* substitutional Cl at a Si site of the coincidence interface joining Si-terminated CoSi2(111) to body-centred cubic Ta(110), replacing one Si atom 1.0 Å from the interface, one solute per 1.22 nm², 5:8 commensurate surface cells, twist angle 24.7°, in-plane strains of 0.5% and -1.5% in Ta: DFT-r2SCAN (remark: not checked against measurements; an idealized interface, with no sites tried inside the Ta) energy change on moving the solute from a substitutional site in bulk CoSi2 to the segregation site -0.55 eV
* C substituting for Si at the coincidence interface of Si-terminated CoSi2(111) with two sheets of graphene, one solute atom per 1.10 nm², matched at 3:7 surface cells, rotated by 10.9°, graphene strained by 0.1% and 0.1%: r²SCAN+rVV10 (remark: not checked against measurements; an idealized interface, with no sites tried inside the graphene) segregation energy at the most stable site, relative to a substitutional site in bulk CoSi2 (negative = favorable segregation) -0.78 eV
* Cu substituting for Si at the symmetric Σ3 [1-10] tilt grain boundary with (112) boundary plane in fluorite CoSi2, solute on the Si site 2.1 Å away from the interface plane, boundary area of 1.04 nm² per solute atom: DFT-r2SCAN (remark: not checked against measurements) energy change on moving the solute from a substitutional site in bulk CoSi2 to the segregation site -0.55 eV
* Cl substituting for Co at the coincidence interface of Si-terminated CoSi2(111) with N-terminated wurtzite AlN(000-1), substitutional at the Co site under greatest compression, 1.10 nm² per solute, 9:13 supercell matching, rotation 13.9°, in-plane strain in AlN of 0.7% and 0.7%: DFT-r2SCAN (remark: not checked against measurements; an idealized interface, with no sites tried inside the AlN; may depend strongly on the coverage) energy change on moving the solute from a substitutional site in bulk CoSi2 to the segregation site -0.31 eV